Computed values

At the DFT (PBEsol) level, Fe4As4TeSe3 (P1) (remark: doubtful) shows a directionally averaged hole effective mass (harmonic mean) of 1.464 m_e. According to MACE-MPA-0 (machine-learned potential), VNi8 (I4/mmm) has a bulk modulus of 212 GPa. At the rMS-RPBEl level, RbVN2 (I-42d) shows an average electron effective mass of 0.29 m_e. According to HSE06 hybrid DFT, a substitutional Al impurity at the Hg site (Al_Hg) in Hg2Zn5Se7 (Imm2) (on 1 of 4 sublattice sites) (remark: doubtful: it includes the strain energy of another functional's geometry) has a substitutional energy of -0.2 eV. According to r2SCAN meta-GGA, HfPtPd2Te8 (P3m1) has an a-axis length of 4.036 angstrom and a lattice parameter c of 23.66 angstrom. According to SevenNet-l3i5 (machine-learned potential), a neutral Sn vacancy (site 3 of 3) in PbSn5Se6 (C2/m) (36-atom cell, from the pure elements) has a formation energy of 0.4 eV. At the DFT (PBEsol) level, a neutral Ni vacancy (site 2 of 3) in CoNi7 (P-6m2) (24-atom cell, Ni-rich) shows a formation energy of 1.6 eV. At the r²SCAN+rVV10+SOC level, a substitutional Se impurity at the S site (Se_S) (site 3 of 4) in TaNb2WS8 (P-6m2) (on 1 of 32 sublattice sites) (remark: doubtful: the cells may differ in a second way, such as a distortion that only some of them made, so their differences needn't come from the stated change) shows a substitutional energy of 0.4 eV. At the WC level, InAl7P4As4 (Pm) shows a theoretical largest energy gap near the Fermi level of 1.529 eV and a theoretical energy gap between occupied and unoccupied states of 1.529 eV. At the SCAN+rVV10 level, a neutral C vacancy defect (Vac_C) (3-fold site) in CoC4N2H8O4 (C2/m) (pure-element reservoirs, 38-atom supercell) (remark: doubtful: it includes the strain energy of another functional's geometry) shows a formation energy of 4.9 eV. At the DFT (PBEsol) level, the (11-20) face of Ge3C (R-3m) (t_film = 9.1 Å) shows a theoretical bandgap energy of 0.0 eV. At the r2SCAN meta-GGA level, a substitutional In impurity at the Ru site (In_Ru) in C54 RuAl2 (on 1 of 8 sublattice sites) shows a substitutional energy of 5.2 eV. According to DFT-LDA, VAl12 (Im-3) has a density of states within about 0.4 eV of the Fermi energy of 0.513 states/eV per atom. At the revPBE0 level, P substituting for Se (next to 2 Pt and 1 Te) in Pt2SSe2Te (P21) (6.25% P) (remark: doubtful) shows a theoretical largest energy gap near the Fermi level of 1.163 eV. At the BEEF-vdW level, a neutral vanadium vacancy defect (Va_V) in V3N2 (R-3c) (calculated in a cell of 40 atoms) shows a density of states within about 0.4 eV of the Fermi energy of 0.636 states/eV per atom. At the r2SCAN meta-GGA level, the (1 1 0) face of Co2Pt3 (I4/mmm) (t_film = 3.8 Å) shows a density of states within about 0.2 eV of the Fermi energy of 0.855 states/eV per atom, a spin polarization near the Fermi level of -57.23 % and a maximum spin magnetic moment on a single atom of 2.262 Bohr magnetons. According to HSE06 hybrid DFT, a substitutional Fe impurity at the Al site (Fe_Al) in 211 MAX phase Nb2AlC (Fe doping level: 12.5%) (remark: doubtful) has a net spin magnetisation per cell of 3.478 Bohr magnetons. According to HSE06 hybrid DFT, a neutral Bi vacancy (site 3 of 4) in CdGa4Bi4S (Cm) (30-atom cell, from the pure elements) (remark: doubtful: it includes the strain energy of another functional's geometry) has a formation energy of 2.0 eV. At the HSE06 hybrid DFT level, the (0 0 1) face of La2WN4 (Fddd) (t_film = 6.6 Å) shows an average distance from each atom to its closest neighbor of 2.006 angstrom, a film thickness (nucleus to nucleus) of 4.909 angstrom and a min. internuclear distance of 1.850 angstrom. At the HSE03 level, the (1 0 1) face of Pd5Cu4 (I4/mmm) (t_film = 6.7 Å) (remark: doubtful: it includes the strain energy of another functional's geometry) shows a γ_surf of 1.5 J m-2. At the vdW-DF2 level, a neutral Ca vacancy defect (Vac_Ca) (14-fold site) in Ca3Ni2Ga3 (P-1) (calculated in a cell of 32 atoms) shows a density of states within about 0.4 eV of the Fermi energy of 0.590 states/eV per atom. At the HSE12 level, the (0 0 1) face of La2Au4Ag3 (Fmmm) (t_film = 7.2 Å) shows a theoretical bandgap energy of 0.0 eV. According to DFT (PBEsol), a substitutional Ru impurity at the Co site (Ru_Co) (site 2 of 3) in Mn3Co4Pt (P-4m2) (on 1 of 16 sublattice sites) (remark: doubtful) has an a-axis length of 3.588 angstrom, a lattice parameter c of 7.098 angstrom, an average of the 12 shortest interatomic distances from the doping site of 2.513 angstrom and a per-atom volume change ΔV/V_0 of 0.931 %. According to HSE06 hybrid DFT, MgMnIn4Se5S3 (P1) has a net magnetic moment μ of 0.4 μB per atom.